First-principles data

We ran r2SCAN+rVV10 on the etch step (*O)Si(OH)3 + H2O(g) → *OH + Si(OH)4(g) (H2O breaking the last Si-O back bond; once the site has reacted with 2 H2O) on a-SiO$_{2}$ with a free-OH surface coverage of 1.4 groups/nm² (reaction site: Si, initial bonds to O: 1.61, 1.63, 1.63 and 1.63 Å, bond broken: 1.63 Å, cell area: 1.45 nm²) (remark: not checked against measurements; one patch of a glass that a learned potential made; one site of one small amorphous model; the reference surface relaxed to a lower form; the surface is metastable, as it has a lower form) and found that its adsorption energy of the pre-reaction complex (negative if exothermic) is -0.69 eV, its E(separated products) − E(separated reactants) is 0.99 eV, its energy change on forming the adsorbed products from the separated reactants is -0.28 eV and its desorption energy E$_{des}$ of the volatile product is 1.26 eV.